Simulation summary

| Compound | Functional | ΔE vs. initial structure [eV] |
|---|---|---|
| Si: the Si(001) surface with 1 B and 1 C added, structure d0d711 | PBEsol | -0.25 |